LaY2RhPd2Sn3 [Amm2, #38] was studied in DFT-HSE06, where its calculated bandgap energy equals 0.00 eV.